Calculated properties

compound, symmetry, theory, remark, formation energy [eV per atom]
V3GaC2, P6_3/mmc, PET-OMAD-S (machine-learned potential), -, -0.59
AgAl7, P4/mmm, PET-OMat-S (machine-learned potential), -, 0.01
ordered Mg0.5Cd0.5Sc, Fm-3m, BLYP, -, -0.16
Al2BNP2, Cm, rev-vdW-DF2, doubtful: it includes the strain energy of another functional's geometry, -0.65
YInS2, R-3m, WC, -, -1.45
Al8CoPtNi2, C2/m, DFT-LDA, -, -0.47
Ag2B2STe2Se, C2, revTPSS, doubtful: it includes the strain energy of another functional's geometry, 0.07
Sc2Ni2Pb, Immm, HSE, -, -0.48
ZnSnBi2, I-42d, MS-PBEl, doubtful: it includes the strain energy of another functional's geometry, 0.08
ScGaAlN3, P-3m1, r²SCAN, -, -1.21
Sc2AsS, P6_3/mmc, r²SCAN, -, -1.88
BeZnGe2Sb3P, P1, SG4, doubtful: it includes the strain energy of another functional's geometry, 0.04
Zr2Ta2CN, P2/m, GGA-PBEsol, -, -0.93
LaAg4In, F-43m, DFT-LDA, -, -0.30
HgAg2I4, I-42m, DFT-LDA, doubtful: it includes the strain energy of another functional's geometry, -0.47
MgCd2ZnSe4, R3m, r2SCAN+D3(BJ), -, -0.92
Mg5Cu, P-62m, PET-OMAD-S (machine-learned potential), -, 0.03
Ca2HfS4, I4/mmm, GGA-PBEsol, -, -1.71
BaMg2O3, Immm, WC, -, -2.78
MgHf2C, R3m, optB88-vdW, -, -0.52
ordered W0.75Mo0.25C, Cmm2, mBEEF, -, -0.10
Cu2MnSnTeSe3, Cm, GGA-PBEsol, -, -0.21
YAuF6, R-3, SevenNet-l3i5 (machine-learned potential), doubtful: it relaxed to a cell whose proportions differ from the given one's by over 8%, -2.45
Zn4S2SeTe, I-4, optB88-vdW, -, -0.74